formula & space group & system & theory & remark & site spin magnetisation (Voronoi-cell integration) [electrons] \\
\hline
o-hafnium oxide & Pca21 & pair made of hafnium-site lanthanum and a hydrogen interstitial, charge +1, spin 1/2, about C1 symmetry, nucleus: Hf with 7 O at 2.02 to 2.29 Å, 2.09 Å from the atom with the most spin & DD-PBE0 on HSE06 geometries & a lower, rearranged state exists; the electron may be partly the host's own & -0.011 \\